compound & space group & theory & Tc (aniso. Eliashberg) [K] \\
\hline
B2GeSc2 & No. 65 & anisotropic Eliashberg theory in PBEsol & 1.1 \\
Ho2CBi & P63/mmc & anisotropic Eliashberg theory in PBEsol & 1.8 \\
Bi4Nb & No. 124 & anisotropic Eliashberg theory in PBEsol & 0.9 \\
BaC & C2/m & anisotropic Eliashberg theory in PBEsol & 0.0 \\
BBeHf & No. 47 & anisotropic Eliashberg theory in PBEsol & 1.4 \\
LaRh6Si4 & No. 187 & anisotropic Eliashberg theory in PBEsol & 0.0 \\
Ga3Pa & No. 221 & anisotropic Eliashberg theory in PBEsol & 0.2 \\
AlBGa & No. 164 & anisotropic Eliashberg theory in PBEsol & 4.3 \\
Ra2AuPb & Fm-3m & anisotropic Eliashberg theory in PBEsol & 0.7 \\
AlLiSi & No. 129 & anisotropic Eliashberg theory in PBEsol & 0.2 \\
La4AlCl3 & Pm-3m & anisotropic Eliashberg theory in PBEsol & 0.4 \\
USi3 & Pm-3m & anisotropic Eliashberg theory in PBEsol & 0.0 \\
La4Lu & No. 71 & anisotropic Eliashberg theory in PBEsol & 8.4 \\
Hf2OsV3 & No. 166 & anisotropic Eliashberg theory in PBEsol & 0.0 \\
As3BiPd4 & No. 44 & anisotropic Eliashberg theory in PBEsol & 0.7 \\
ScZrCd & I4mm & anisotropic Eliashberg theory in PBEsol & 0.0 \\
Cu2ZrGa & Fm-3m & anisotropic Eliashberg theory in PBEsol & 0.6 \\
Ga2Na & No. 74 & anisotropic Eliashberg theory in PBEsol & 4.2 \\
Tc2Al & I4/mmm & anisotropic Eliashberg theory in PBEsol & 0.2 \\
CuHLaSi & No. 156 & anisotropic Eliashberg theory in PBEsol & 1.1 \\
CaHf2Hg2Ta & No. 123 & anisotropic Eliashberg theory in PBEsol & 2.4 \\
B1 indium arsenide & - & anisotropic Eliashberg theory in PBEsol & 7.0 \\
Ba3Pd2 & R-3m & anisotropic Eliashberg theory in PBEsol & 0.0 \\
MoNb2Ti & No. 216 & anisotropic Eliashberg theory in PBEsol & 15.2 \\